First-principles data

[HSE06 on r2SCAN geometries] amorphous phase of In-Ga-Zn-O with 1:1:4 cation stoichiometry, Zn atom (bonded to 4 O; 3.73 Å from the defect) at an O vacancy with one H 4.2 Å away (charge -1; as H on metal; the missing O was bonded to 4 Zn; the metals nearest to the vacant site are Zn at 1.5 Å, Zn at 1.7 Å, In at 2.1 Å, Zn at 2.7 Å and Zn at 3.3 Å) (remark: such values missed their lab check; a learned potential made the glass; it may ionize in a larger cell; metals trap two of the electrons, and in HSE06 such forms are almost never as stable as charge +1): ⁶⁷Zn NQCC (C_Q) = -21.7 MHz